With PBEsol+D3(BJ), we obtain for Zn substituting for Al in BAlP2 (P-4m2) (1 in 8) (remark: doubtful: it includes the strain energy of another functional's geometry) an energy of substitution of 0.69 eV.